First-principles data

crystal & symmetry & case & theory & minimum F-Al distance [angstrom] & minimum F-Ti distance [angstrom] & shortest distance from F to the ideal lattice position of a remaining Al atom [angstrom] & d(F–nearest vacant N site) [angstrom] \\
\hline
AlTi$_{2}$N & P6$_{3}$/mmc & F hopping between interstitial positions, at the highest saddle for diffusion in three dimensions, F next to 1 Al and 3 Ti, host N displaced off the lattice sites & r2SCAN meta-GGA & 1.76 & 2.01 & 1.33 & 2.6 \\